Computed values

Cobalt incorporated on the aluminum sublattice in wurtzite AlN (charge -1, spin 3/2, about C3v symmetry, nucleus: N with 3 Al at 1.84 to 1.86 Å and 1 Co at 2.02 Å, 2.02 Å from the atom with the most spin, mean of 3 alike) was studied in PBEsol on HSE06 geometries, where its isotropic hyperfine parameter A_iso of ¹⁴N equals 3.40 MHz, its dipolar hyperfine coupling T of ¹⁴N (A∥ = A_iso + 2T) equals 1.09 MHz, its CQ(¹⁴N) equals 0.55 MHz and its spin density integrated over the atom's Voronoi cell equals 0.106 electrons.
The aluminum–fluorine complex (Al_Ga–F_N) in hexagonal GaN (charge +1, spin 1/2, about Cs symmetry, nucleus: N with 4 Ga at 1.94 Å, 1.94 Å from the atom with the most spin) was studied in HSE06 hybrid DFT (remark: this charge is never the stable one), where its isotropic hyperfine parameter A_iso of ¹⁴N equals 31.9 MHz, its dipolar hyperfine coupling T of ¹⁴N (A∥ = A_iso + 2T) equals 3.58 MHz, its CQ(¹⁴N) equals -0.11 MHz, its nuclear quadrupole coupling asymmetry η equals 0.48, its spin density integrated over the atom's Voronoi cell equals 0.078 electrons and its integrated s spin density inside the atomic PAW sphere equals 0.011 electrons.